Simulation summary

compound  system  functional  remark  initial-state O 1s binding-energy shift (relative to its element's mean in the defect-free film) [eV]  initial-state O 1s binding-energy shift (relative to the same atom without the defect) [eV]
a-InGaZnO4 at a low density of 5.24 g/cm³  O atom (bonded to 2 In and 1 Ga; 2.99 Å from the defect) at an O vacancy holding one H (charge +1; as H on metal; the missing O was bonded to 1 Ga and 2 Zn; nearest metals Ga at 1.6 Å, Zn at 2.0 Å, Zn at 2.1 Å, Zn at 3.4 Å and Ga at 3.6 Å)  DFT (r2SCAN)  not checked against measurements; a learned potential made the glass; without the cell's charged background, about 0.2 eV higher per unit of positive charge; with the core hole its sign may differ  -0.21  0.23
amorphous In-Zn oxide (In:Zn = 1:3)  O atom (bonded to 1 In and 3 Zn; 3.40 Å from the defect) at an O vacancy holding one H (charge +1; as H on metal; the missing O was bonded to 1 In and 3 Zn; nearest metals Zn at 1.9 Å, Zn at 2.0 Å, In at 2.3 Å, Zn at 2.4 Å and Zn at 3.1 Å)  DFT (r2SCAN)  not checked against measurements; a learned potential made the glass; without the cell's charged background, about 0.2 eV higher per unit of positive charge; with the core hole its sign may differ  0.08  0.06